ordered Ga0.25Al0.75P (space group P-43m), iridium-for-gallium substitution, alloy with ordered site occupancies; HSE06; minimum Ir–P interatomic distance in charge state +2 2.26 Å; off-centre displacement of the Ir atom at charge +2 0.01 Å; minimum Ir–P interatomic distance in charge state +1 2.28 Å; off-centre displacement of the Ir atom at charge +1 0.08 Å; minimum Ir–P interatomic distance in charge state 0 2.31 Å; off-centre displacement of the Ir atom at charge 0 0.00 Å